Within MACE-MPA-0+D3(BJ) (machine-learned potential), the tantalum oxide Ta2O5 (Cmmm, orthorhombic) (remark: doubtful) is found to have a relative energy vs. the Pmm2 polymorph of -21.38 meV per atom.
Within PBE+U, ordered PbHf0.5Ti0.5O3 (P4mm, tetragonal) (remark: doubtful: it includes the strain energy of another functional's geometry) is found to have a relative energy vs. the Pmm2 polymorph of -3.92 meV per atom.